| Compound | Symmetry | System | Functional | Remark | Result |
|---|---|---|---|---|---|
| WMoS2Te2 | P3m1 | V_Mo^{0} (next to 3 S and 3 Te), 36 atoms per supercell | rev-vdW-DF2 | - | mean outward shift of the defect site's first shell of neighbours 0.002 Å; largest shift of a host atom 0.246 Å |
| In3PAs2 | Imm2 | - | DFT-LDA | doubtful | shear modulus (Hill average) 27.88 GPa; Young's modulus (Hill average) 73.08 GPa; Poisson's ratio (Hill average) 0.310; Vickers hardness (empirical estimate) 4.210 GPa; longitudinal speed of sound in a polycrystal 4.284 km/s; transverse speed of sound in a polycrystal 2.246 km/s |
| Sc2AlN3 | Immm | Hg_Al, biaxially strained by -1.5% in the (001) plane ({110} in cubic notation), substituted fraction 1/5 | mBJ | - | largest spin moment on one atom 0.168 μB |
| CdGa4As4S | R3m | (11-20) surface plane, t_film = 6.0 Å | r²SCAN | - | electron affinity 4.57 eV |
| ordered Si0.5Sn0.375Ge0.125 | P-43m | - | GGA-PBEsol | - | volume 25.5 Å³/atom |
| Mg3ZnS4 | P4/mmm | (110) surface, 5.1 Å film | RPBE | doubtful: it includes the strain energy of another functional's geometry | surface energy 0.18 J/m2 |
| Ta2NbSi6 | C222 | (001) surface plane, t_film = 19.8 Å | GGA-PBE | - | surface energy 2.40 J/m2 |
| AlBN2 | Cm | - | GGA-PBE | - | shortest distance between two atoms 1.502 Å |